DFT results

HSE03 run on ScTiRu in P-62m finished: theoretical band gap = 0.00 eV